With PBE+D3(BJ), we obtain for GaTaSe4 (P2/m) a smallest first-neighbour distance of tantalum of 2.578 Å and a distance from tantalum to the furthest atom in its first coordination sphere of 2.603 Å. Calculations on HgPbSTe (R3m) with SCAN (remark: doubtful: it includes the strain energy of another functional's geometry) yield a formation enthalpy of -0.1 eV per atom. With PW91, we obtain for PbSi2Ge3 (C222_1) a theoretical bandgap energy of 0.0 eV. With GW (G0W0 from PBEsol), we obtain for Mg2ZnO3 (magnesium zinc oxide) (P-3m1) (+3% (0001) biaxial strain, out-of-plane dimension fixed) a theoretical bandgap energy of 4.7 eV. Calculations on ZnCd5S5Se (P2) (-1.5% strain applied along the [001] axis) with r²SCAN yield an electron band mass of 0.15 m₀. With PBE+U, we obtain for Ba2CoBiO6 (barium cobalt bismuth oxide) (I4/mmm) a magnetization M of 0.0 μB/atom. Calculations on Tm3FeP3 (C2/m) with GGA-PBE yield a cell parameter a of 10.49 Å, a unit-cell parameter b of 3.825 Å, a lattice constant c of 13.80 Å and a β (conventional cell) of 112.0 degrees. With GGA-PBE, we obtain for double perovskite strontium copper tellurate a magnetization M of 0.1 μB/atom.